{"formula": "ordered Ta1.5Nb0.5Mo", "sg": "I4/mmm", "xc": "PBEsol", "DOS within ~0.4 eV of EF [states/eV per atom]": 0.975}
{"formula": "LaCu2AsP", "sg": "Cmmm", "xc": "LDA", "DOS within ~0.4 eV of EF [states/eV per atom]": 0.371}
{"formula": "Bi4S3", "sg": "R-3m", "xc": "rev-vdW-DF2", "DOS within ~0.4 eV of EF [states/eV per atom]": 0.174}
{"formula": "SrCd2YTe4", "sg": "Cmmm", "xc": "r2SCAN-L", "DOS within ~0.4 eV of EF [states/eV per atom]": 0.276}
{"formula": "Pb4Ge7C5", "sg": "Pm", "xc": "r²SCAN", "DOS within ~0.4 eV of EF [states/eV per atom]": 0.262}
{"formula": "TiSe2", "sg": "Pa-3", "xc": "rev-vdW-DF2", "DOS within ~0.4 eV of EF [states/eV per atom]": 0.977, "Hill shear modulus [GPa]": 32.32, "Hill-averaged Young's modulus [GPa]": 86.56, "energy difference ΔE with respect to the octahedral 1T phase [meV per atom]": 291.5, "polycrystalline Poisson's ratio ν (Hill average)": 0.339, "longitudinal wave speed cL in a polycrystal [km/s]": 4.922}
{"formula": "BaCuTeO6", "sg": "P-31c", "xc": "r²SCAN", "DOS within ~0.4 eV of EF [states/eV per atom]": 0.467, "E − E(P312 ordering) [meV per atom]": -0.755}
{"formula": "Pd3Ni3Ag2AuSn6", "sg": "R3", "xc": "optPBE-vdW", "DOS within ~0.4 eV of EF [states/eV per atom]": 0.369}
{"formula": "Ni3GeSe4", "sg": "Pc", "xc": "PBEsol", "DOS within ~0.4 eV of EF [states/eV per atom]": 0.736, "Γ-point frequency of the computational cell's topmost phonon branch [cm⁻¹]": 269.8, "E − E(I-42m ordering) [meV per atom]": 22.46}
{"formula": "Heusler VRu2Ga", "xc": "PBEsol", "DOS within ~0.4 eV of EF [states/eV per atom]": 0.339}
{"formula": "CoPd2", "sg": "Cmcm", "case": "FM configuration", "xc": "LDA", "DOS within ~0.4 eV of EF [states/eV per atom]": 1.208, "spin polarization near the Fermi level [%]": -55.74, "highest spin magnetic moment among all atomic sites [μ_B]": 1.907}
{"formula": "CrPd12Sn3", "sg": "P4/mmm", "xc": "r²SCAN", "DOS within ~0.4 eV of EF [states/eV per atom]": 0.610, "spin polarization near the Fermi level [%]": 31.92, "highest spin magnetic moment among all atomic sites [μ_B]": 3.375}